Calculated properties

- monoclinic Mn3InGaAl (space group Pm, monoclinic): BEEF-vdW (remark: doubtful: it includes the strain energy of another functional's geometry) mixing energy relative to Mn3Ga2Al and Mn3In2Al in the Cmmm structure 27.86 meV atom⁻¹